- rhombohedral LaAlO₃ (R-3c, rhombohedral), substitutional rhodium on the lanthanum site: DFT-r2SCAN QTAIM charge of the Rh atom with the defect in the +2 charge state 1.64 e, QTAIM charge of the Rh atom with the defect in the 0 charge state 1.25 e, QTAIM charge of the Rh atom with the defect in the -1 charge state 0.95 e, QTAIM charge of the Rh atom with the defect in the -2 charge state 0.66 e, QTAIM charge of the Rh atom with the defect in the -3 charge state 0.20 e